Simulation summary

## Hf3TaSiGe in Aem2
optB86b-vdW results
computed band gap: 0.00 eV

## PdGeS in Pca21
mBJ results
computed band gap: 0.34 eV

## (11-20) Pt<sub>2</sub>NiAg surface in R-3m, No. 166, 4.1 Å thin film
DFT (r2SCAN) results
computed band gap: 0.00 eV

## RhCoP in P4/nmm, No. 129
DFT (LDA) results
computed band gap: 0.00 eV

## Fe4CoSi, (101) film, about 11 Å thick (on the ordered crystal's own axes), with Os for the outermost Fe
hybrid DFT (HSE06) results
computed band gap: 0.00 eV

## (10-10) Y<sub>6</sub>RuGa<sub>2</sub> surface in P-62m, No. 189, 13.4 Å thin film
optPBE-vdW results
computed band gap: 0.00 eV

## (10-11) RhPt<sub>2</sub>Al<sub>4</sub> surface in R-3m, No. 166, 10.8 Å thin film
optB88-vdW results
computed band gap: 0.00 eV

## Co3Cu in P-6m2
DFT-PBEsol results
computed band gap: 0.00 eV